DFT results

Calculations on TaNb$_{3}$V$_{2}$N$_{6}$ [P3m1] ((0001) in-plane biaxial strain of +1.5%) with DFT-PBE yield a DOS within ~0.4 eV of E$_{F}$ of 0.201 states/eV per atom, an energy relative to the unstrained structure of 9.836 meV atom⁻¹ and an average in-plane stress (σ$_{xx}$ + σ$_{yy}$)/2 (tensile > 0) of 10.20 GPa.
With DFT (LDA), we obtain for HfTi$_{2}$N$_{3}$ [P$\bar{3}$m1] a DOS within ~0.2 eV of E$_{F}$ of 0.362 states/eV per atom.